According to r²SCAN, CuNbO3 in C2/m has a phonon thermal conductivity κph in the direction where it is highest, from the Boltzmann equation with r2SCAN at 300 K of 2.49 W/mK and a fraction of bulk lattice thermal conductivity retained at a grain size of 50 nm at 300 K (r2SCAN) of 80 %.
At the r2SCAN+U level, MoV₃O₆ in R3 shows a crystal density of 5.40 g cm⁻³ and an energy relative to the most stable decomposition products of 14 meV per atom.
At the HSE06 level, GaAl4Sb5 in R3m (window: 150 450) (remark: with a line 92% as strong at 319 cm⁻¹) shows a wavenumber of the most intense Raman band in the 150–450 cm⁻¹ region at the HSE06 level of 216 cm^-1.
At the r²SCAN level, the (112) surface of Y3Al4 in Immm shows an E_surf of 1.1 J/m^2.